First-principles data

| Crystal | Space group | System | Method | Surface energy γ [J/m²] |
|---|---|---|---|---|
| scandium niobium oxide ScNb2O6 | P21/c | (010) facet, thickness t = 4.8 Å | SevenNet-l3i5 (machine-learned potential) | 0.84 |
| LaYIrGa | Amm2 | (010) surface, 6.2 Å film | r2SCAN | 1.06 |
| Ag-Cu-Al compound Ag3CuAl3 | I4mm | (110) facet, thickness t = 8.4 Å | MACE-MPA-0 (machine-learned potential) | 0.86 |
| Ta6Mo | R-3 | (10-10) surface, 10.5 Å film | EAM (force field) | 2.23 |